With optB88-vdW//rev-vdW-DF2, we obtain for CH3* on Ir(100) (supercell area of 1.19 nm²) (remark: at best metastable in rev-vdW-DF2; a forced packing, past saturation) a ΔE_ads per adsorbate (mean, 13.4 nm^-2, negative = exothermic) of -1.19 eV.
Calculations on N(CH3)3 adlayer on the Al/Ru-terminated RuAl(110) surface (supercell area of 1.01 nm²) with r2SCAN+rVV10//rev-vdW-DF2 (remark: not checked against measurements; at best metastable in rev-vdW-DF2; the slab's lower magnetic state isn't used) yield a ΔE_ads per adsorbate (mean, 3.0 nm^-2, negative = exothermic) of -0.91 eV and a ΔE_ads per adsorbate (mean, 3.9 nm^-2, negative = exothermic) of -0.70 eV.
With r2SCAN+rVV10//rev-vdW-DF2, we obtain for the NH3 adlayer on the Al-terminated NiAl(100) surface (supercell area of 1.0 nm²) (remark: not checked against measurements) a ΔE_ads per adsorbate (mean, 7.0 nm^-2, negative = exothermic) of -0.98 eV and a ΔE_ads per adsorbate (mean, 8.0 nm^-2, negative = exothermic) of -0.85 eV.
Calculations on NO adlayer on the Si/Ti-terminated Ti5Si3(0001) surface (supercell area of 1.44 nm²) with optB88-vdW//rev-vdW-DF2 (remark: not checked against measurements; the surface itself rearranges; at best metastable in rev-vdW-DF2; the program warned about an electronic state; may be far too high, as forms that rebuild the surface were set aside) yield a ΔE_ads per adsorbate (mean, 9.0 nm^-2, negative = exothermic) of -2.64 eV.